First-principles data

1. 3R-TaS2 [R3m, No. 160], free-standing 2D crystal, 1-layer slab: WC (remark: doubtful: it includes the strain energy of another functional's geometry) energy of formation -1.16 eV per atom
2. TiRuO4 [Cmmm, No. 65], (010) face, film thickness 13.3 Å: r2SCAN meta-GGA (remark: doubtful) work function 6.06 eV
3. Bi5SbSeTe8 [P1, No. 1], Te_Bi^× center (site 4 of 5), 30-atom supercell, referenced to the pure elements: PBE+D3 (remark: doubtful: it includes the strain energy of another functional's geometry) defect formation energy 0.97 eV
4. beta-Sn [I41/amd, No. 141], (100) face, film thickness 14.5 Å: r2SCAN+SOC work function 4.16 eV [experiment: work function = 4.4 eV ((100) face)]
5. K4Pb2P2BrCl [Immm, No. 71]: SevenNet-l3i5 (machine-learned potential) (remark: doubtful: it relaxed to a cell whose proportions differ from the given one's by over 8%) energy of formation -0.64 eV per atom
6. 2H-WTe2, free-standing 2D crystal, 3 monolayers: rev-vdW-DF2 cleavage energy 0.38 J/m²
7. NbSnS2Se2 [P2/m, No. 10], free-standing 2D crystal, 1-layer slab: PBE+D3(BJ) (remark: doubtful: the cell's symmetry or starting geometry may have kept it from a lower structure) density of states within about 0.2 eV of the Fermi level 0.469 states/eV per atom
8. Sc2In2AlN5 [Imm2, No. 44]: SevenNet-0 (machine-learned potential) energy of formation -0.83 eV per atom
9. Pb2Si3C5 [C2], (100) surface, 7.5 Å film: DFT (PBE) mean distance to the nearest neighbour 1.885 Å, distance between the film's outermost nuclei 8.257 Å, shortest distance between two atoms 1.538 Å
10. HfNbN2 [P-6m2, No. 187]: DFT (PBE) lattice constant a 3.049 Å, lattice constant c 5.551 Å
11. rock-salt ScN, (001) face, film thickness 6.8 Å: revPBE (remark: doubtful: it includes the strain energy of another functional's geometry) surface energy 1.05 J/m²
12. AlCu [P4/mmm], neutral H interstitial, 32-atom cell: r2SCAN meta-GGA largest shift of a host atom 0.280 Å
13. Ba2SrHfTi2O9 [Cmmm, No. 65]: DFT-LDA (remark: doubtful: it includes the strain energy of another functional's geometry) energy of mixing from Ba2SrTi3O9 and Ba2SrHf3O9 in the Cmmm structure 11.46 meV/atom
14. NaZnF3 [Pnma]: HSE06@PBE calculated smallest direct gap 6.312 eV
15. InGa2AlP4 [Amm2, No. 38], P_In^× center, 32-atom supercell, referenced to the pure elements: MACE-MPA-0 (machine-learned potential) defect formation energy 1.56 eV
16. Ge5Si4C3 [Cm]: MACE-MPA-0 (machine-learned potential) energy of formation 0.30 eV per atom
17. AlGa2N3 [Fmm2, No. 42], free-standing 2D crystal, 3 monolayers: PBEsol0 electron affinity 2.65 eV
18. CoAl3 [R-3m], (11-20) surface, 4.2 Å film: DFT-LDA (remark: doubtful: it includes the strain energy of another functional's geometry) surface energy 1.80 J/m²
19. B2 MgAu [Pm-3m, No. 221]: DFT (PBEsol) density of states within about 0.2 eV of the Fermi level 0.289 states/eV per atom, mean Fermi velocity 13.35 10⁵ m/s
20. TiMo2 [Fmmm, No. 69], (010) face, film thickness 11.4 Å: DFT-LDA density of states within about 0.2 eV of the Fermi level 1.082 states/eV per atom
21. Al5Cu2Ni3 [C2/m, No. 12]: DFT (PBE) volume 13.4 Å³ per atom
22. PtCrSb2 [P-3m1, No. 164]: DFT (PBEsol) lowest optical phonon at the zone centre (negative if imaginary) 108.4 cm⁻¹
23. NbMoAs4 [C2/m, No. 12], (100) face, film thickness 16.8 Å: DFT (PBEsol) density of states within about 0.2 eV of the Fermi level 0.476 states/eV per atom
24. TaWMoN3 [P3m1, No. 156]: r2SCAN+rVV10 density of states within about 0.4 eV of the Fermi level 0.457 states/eV per atom
25. CrPtSe4 [P-3m1, No. 164], Br_Se center (next to 3 Cr), substituted fraction x = 1/16: vdW-DF2 (remark: doubtful: it includes the strain energy of another functional's geometry) substitution energy -1.13 eV
26. InGaAlAs3 [P3m1], neutral As-on-Ga antisite, 24-atom cell, from the pure elements: DFT (PBE) defect formation energy 1.71 eV
27. Na4ZnCdS4 [I222], (001) surface, 10.9 Å film: DFT (PBEsol) ionization potential 4.87 eV
28. AuCuIn2O4 [C2/m, No. 12], (010) face, film thickness 8.3 Å: DFT (PBEsol) electron affinity 4.44 eV
29. ordered NbAs0.5P0.5 [Imm2, No. 44], Cu_i^× center, 36-atom supercell, referenced to the pure elements: PET-OMat-S (machine-learned potential) defect formation energy 1.87 eV
30. Ti8C5 [R-3m, No. 166], N_i^× center, 26 atoms per supercell: r2SCAN meta-GGA (remark: doubtful: the average over energy may be far from the value at the Fermi level itself, and can even change the other way) density of states within about 0.4 eV of the Fermi level 0.433 states/eV per atom
31. ullmannite (NiSbS), (001) face, film thickness 11.7 Å: DFT (PBEsol) mean distance to the nearest neighbour 2.352 Å, distance between the film's outermost nuclei 10.40 Å, shortest distance between two atoms 2.247 Å
32. Ti2NbN3 [Immm, No. 71], (010) face, film thickness 8.6 Å: DFT (PBE) density of states within about 0.2 eV of the Fermi level 0.549 states/eV per atom